gamma′-Ni₃Ti by WC → lowest optical phonon at the zone centre (negative if imaginary) 180.3 cm⁻¹